crystal  space group  case  theory  remark  result
[Mn(H2O)6]²⁺ + HPO4²⁻ = [Mn(HPO4)(H2O)5] + H2O (aqueous)  -  ligand, in any protonation state: phosphate  ωB97M-V/SMD//B3LYP-D4 with 12 explicit outer waters  this method missed its lab check; the method's mean absolute error on like measurements is 1.8 log units  decadic logarithm of the complexation constant at 25 °C 3.9; standard free energy of reaction (ΔG°_r, 25 °C) -22.0 kJ mol⁻¹
gas-phase reaction SiH2(NEt2)2 + H2O → SiH(NEt2)2(OH) + H2  -  -  r2SCAN-D4//PBE0-D3(BJ)  not checked against measurements; the barrier from the reactants' complex may be much higher  one-step enthalpic barrier at 298 K, measured from the isolated reactants 101.7 kJ mol⁻¹
m-HfO2(-111) surface with mixed hydroxylation, 2.3 bridging and 2.3 terminal OH per nm²  -  reaction O-H* + HfBr4 → O-HfBr3* + HBr (first ligand exchange), surface supercell of 1.31 nm²  ωB97M-V//r2SCAN+rVV10  not checked against measurements  adsorption energy of the reactant before it reacts (negative values mean binding) -3.07 eV
SF6 adsorbed on hydroxylated monoclinic ZrO2(-111), with 4.5 bridging OH per nm²  -  coverage 0.75 per nm², intact  r2SCAN+rVV10  -  adsorbate charge state from Bader charge analysis (net charge, electron gain negative) -0.03 e; vacuum level shift upon adsorption -0.15 eV
the reaction Al(CH3CH(CH2)CH3)F2* → AlF2* + CH3CH(CH2)CH3* on Al/Ni-terminated NiAl(110)  -  -  harmonic transition-state theory on rev-vdW-DF2  this method missed its lab check on barriers  log₁₀ of the forward rate constant k_f (s⁻¹) at 200 °C 4.0; log₁₀ of the forward rate constant k_f (s⁻¹) at 300 °C 5.6; log₁₀ of the forward rate constant k_f (s⁻¹) at 400 °C 6.7; log₁₀(k_−1/s⁻¹), reverse step, per site with θ = 1 for each reacting adsorbate, T = 300 °C 10.5; log10 of the reactive sticking coefficient at 300 °C 0.0
MoCl5 on am-SiO2 with a surface OH concentration of 4.1×10¹⁴ cm⁻²  -  intact molecule, surface coverage 0.69 nm^-2  r2SCAN+rVV10  one small patch, and a learned potential made the glass; the surface is metastable, as it has a lower form  shortest bond from adsorbate Mo to surface O 2.23 Å; shortest hydrogen bond donated by surface O-H groups, H···Cl distance 2.18 Å; largest change in d(Mo–Cl) from the free to the adsorbed molecule 0.125 Å
wurtzite AlN with Zn on 12.5% of the cation sites and Zr on 12.5% of the cation sites  -  stress-free, one quasi-random Al36Zn6Zr6N48 cell, single domain  DFT (LDA)  not checked against measurements  C11 333 GPa; C12 152 GPa; C13 127 GPa; C33 264 GPa; C44 96 GPa
polar orthorhombic (Pca21) ZrO2 with Ba on 3.12% of the cation sites and compensating vacancies on 1.56% of the O sites  -  (111) film at +3% biaxial strain, one quasi-random Zr31BaO63 cell, lowest unconstrained path found for polarization reversal in 32 formula units  DFT-r2SCAN  not checked against measurements  polarization reversal barrier 14.3 meV per formula unit
aqueous half-reaction [Cu(C2H7NO)(H2O)4]²⁺ + e⁻ ⇌ [Cu(C2H7NO)(H2O)]⁺ + 3 H2O  -  ligand, in any protonation state: ethanolamine  r2SCAN-D4/SMD//B3LYP-D4 with 12 explicit outer waters  the method's mean absolute error on like measurements is 0.30 V  standard electrode potential relative to the standard hydrogen electrode (SHE) -0.14 V
Ge dangling bond back-bonded to two Ge and one O near the SiO2/Ge(001) interface  -  0.6 Å into the Ge from interface 1, total charge 0, reaction: Ge• + H2 → Ge-H + H  DFT-r2SCAN  one path at one site in one model; the released atom ends up bonded, not free; not checked against measurements  barrier for the forward reaction 0.82 eV
a single W adatom on Cu(110)  -  -  r2SCAN+rVV10  this method missed its lab check on metal adatoms; functionals disagree on its spin; one such structure, met by chance  E_ads (free-atom reference) after it has entered or rearranged the surface -4.914 eV
SiN(CH3)2* + H* → HN(CH3)2* + Si* on the silicon-terminated (110) surface of Mo3Si  -  -  rev-vdW-DF2  not checked against measurements  ΔE_rxn (species adsorbed separately) -0.31 eV
monoclinic ZrO2, space group P21/c, doped with gallium (6.25% of cation sites) and containing 1.56% compensating oxygen vacancies  -  zero external stress, random alloy modelled by one Zr30Ga2O63 SQS  DFT-PBEsol  -  mean static relative permittivity at constant strain 20.3; lowest principal clamped static permittivity ε^S 17.1; ε_2^S (static, ε_1^S ≤ ε_2^S ≤ ε_3^S, principal values) 21.0; highest principal component of the static clamped-strain permittivity 22.8
hydroxylated hexagonal La2O3(0001) at a coverage of 10.0 OH per nm²  -  reaction O-HfCl3* + H2O → O-HfCl2(OH)* + HCl (co-reactant's ligand exchange; following O-H* + HfCl4 → O-HfCl3* + HCl; the grafted Hf is bonded to one O and two OH of the surface), surface supercell of 1.20 nm²  transition-state theory on ωB97M-V//r2SCAN+rVV10  r2SCAN+rVV10 missed its lab check on barriers; a higher saddle may lie on the way; a lower path may exist; the barrier may be largely the molecule's release from another site  log10 of the gas-surface reaction rate in s⁻¹ per free site at a reactant gas pressure of 1 Torr and 200 °C -8.7; log10 of the gas-surface reaction rate in s⁻¹ per free site at a reactant gas pressure of 1 Torr and 300 °C -6.9; log10 of the gas-surface reaction rate in s⁻¹ per free site at a reactant gas pressure of 1 Torr and 400 °C -5.7; log₁₀ of the first-order rate constant for reaction from the adsorbed state, in s⁻¹, at 100 °C -11.7; log₁₀ of the first-order rate constant for reaction from the adsorbed state, in s⁻¹, at 200 °C -6.6; log₁₀ of the first-order rate constant for reaction from the adsorbed state, in s⁻¹, at 300 °C -3.4
skutterudite-type NiP3  -  structure optimized with r2SCAN  DFT-PBEsol  -  ρλ at constant λ 20.4 ×10⁻¹⁶ Ω m²
AsNb  I4_1md, tetragonal  free-standing 1.02 nm diameter [100] nanowire, 16 atoms per unit cell, composition Nb8As8  DFT-r2SCAN  -  proportion of bulk bonds up to 3.16 Å long missing from the unrelaxed as-cut structure 23 %; proportion of under-coordinated atoms in the unrelaxed, as-cut geometry 62 %
Ga2O3 in the amorphous state  -  Ga atom (bonded to 4 O at 1.83 to 1.90 Å), pristine structure from quench run 4  HSE06 on r2SCAN geometries  such values missed their lab check; a learned potential made the glass  ⁷¹Ga quadrupole coupling constant (C_Q) 14.0 MHz
C-decorated Σ9 (221)[1-10] symmetric tilt grain boundary in bcc Mo  -  interstitial solute, areal density 1.12 nm⁻²  r2SCAN + Landauer transport  this method missed its lab check on pure metals' clean boundaries; may not be converged  additional specific resistance due to the solute -0.016 fΩ m²; Sharvin-corrected specific resistance 0.878 fΩ m²; electron reflection coefficient R (mean) 51.2 %; Landauer–Büttiker conductance per unit area 0.5836 ×10¹⁵ S/m²
θ-Al2O3  -  Al monovacancy, charge 0, spin 3/2, on the Al site with 4 O at a mean 1.77 Å, about C2 symmetry, nucleus: O with 3 Al at 1.75 to 1.85 Å, 2.7 Å from the atom with the most spin, mean of 2 alike  DFT-HSE06  the ground state is unsure  atomic p spin population ρ_p (PAW sphere) 0.018 electrons
gas-phase dissociation AlCl(NMe2)⁺ → AlCl⁺ + NMe2  -  -  ωB97M-V//ωB97X-D3(BJ)  not checked against measurements  dissociation energy at 0 K 3.99 eV
reaction CH* → C* + H* on N-terminated ε-TaN(10-11)  -  -  rev-vdW-DF2  -  C–H distance in the transition state, breaking bond 1.90 Å; imaginary frequency of the transition state (magnitude, rigid slab) 714 1/cm; net Bader charge of the adsorbate at the transition state -1.44 e; ΔE_ZPE‡ for the forward reaction -0.13 eV
anatase (O2Ti)  -  substitutional Sn impurity at the Ti site, charge-state-specific ground-state geometry  DFT-r2SCAN  not checked against measurements  relaxation volume ΔV_rel of the 0 charge state 7.5 Å3; rate of change of formation energy with (001) in-plane biaxial tensile strain at charge 0 -51 meV/%; ∂E_form/∂ε for [100] uniaxial loading with free lateral relaxation, tensile strain positive, charge 0 -21 meV/%
unimolecular decomposition of the free GaClI cation to I + GaCl⁺  -  -  ωB97M-V//ωB97X-D3(BJ)  not checked against measurements  dissociation energy at 0 K 2.94 eV
non-polar orthorhombic (Pbcn) Hf0.5Zr0.5O2 with Sn on 12.5% of the cation sites  -  stress-free, one quasi-random Hf14Zr14Sn4O64 cell  HSE06 on r2SCAN+rVV10 geometries  not checked against measurements  energy relative to the polar o-phase (Pca2_1) -27.8 meV per formula unit